Calculated properties

DFT (r2SCAN) predicts that a Ga atom (bonded to 4 O; to 5 O without the defect; 2.51 Å from the defect) at an O vacancy (charge 0; the missing O was bonded to 3 In and 1 Ga; nearest metals In at 1.5 Å, In at 2.1 Å, Ga at 2.5 Å, In at 2.8 Å and Ga at 3.5 Å) in am-InGaZnO₄ (remark: such values missed their lab check; a learned potential made the glass) has a ⁷¹Ga quadrupolar coupling constant C_Q of 9.9 MHz and an asymmetry parameter of the nuclear quadrupole interaction of 0.78.
r2SCAN on PBEsol geometries predicts that a random distribution of P on the Cu sublattice of copper (space group Fm3̄m) (N_defects/N_sites = 2.9/100) has an approx. Cu share of PDOS(EF) of 98 % and an approx. P share of PDOS(EF) of 2 %.
DFT-PBEsol gives a random distribution of Cl on the Rh sublattice of rhodium aluminide (space group Pm3̄m) (2.8 defects per 100 lattice sites, i.e. 6% of the Rh sublattice) (remark: many defects may have changed form on relaxing) a density of states at the Fermi level of 0.24 states/(eV atom).
r2SCAN on r2SCAN+rVV10 geometries gives a surface Si atom (bonded to 3 Si, and to O of the adsorbate; 0.1 Å above the adsorbate-free surface's top heavy atom) beside reacted acetylacetone (enol) (turned into C5H9O2 (with H from the slab, on Si)) on Si(110), with one H on each top Si atom (coverage 0.80 per nm²) (remark: other products may be lower) an initial-state Bader charge of Si (no core hole) of 0.88 e and a Bader charge of Si with the core hole (hole charge included) of -0.35 e.